Compound; Space group; System; Functional; Remark; Substitution energy [eV]
Ca2RuRh3Si4; No. 115; Au substitutional on Rh (site 2 of 3), 1/12 substitution; HSE06; -; 2.25
Ba2MgAl7; P-4m2; Pb substituting for Mg, 1 in 4; r2SCAN+SOC; -; -0.02
B2 CoFe; No. 221; As substitutional on Fe, 1/16 substitution; PET-OMat-S (machine-learned potential); -; 0.02
GeBi4S7; No. 8; Sb substitutional on Bi (site 2 of 4), 1/12 substitution; r2SCAN+rVV10; -; 0.33
ordered WSe0.5Te1.5; -; vanadium substitutional on W (next to 2 Se and 4 Te) in a sheet, 1/12 substitution; r2SCAN+rVV10+SOC; doubtful: it includes the strain energy of another functional's geometry; -0.74
monoclinic yttrium niobate; -; In substitutional on Nb, 1/4 substitution; r2SCAN+rVV10; doubtful: it includes the strain energy of another functional's geometry; 8.90
Sc3VRu4; No. 123; La substitutional on Sc (14-fold site), 1/12 substitution; r²SCAN; doubtful; 1.95
A15 Ta3Au; -; vanadium substitutional on Au, 1/8 substitution; PET-OMat-S (machine-learned potential); -; -0.30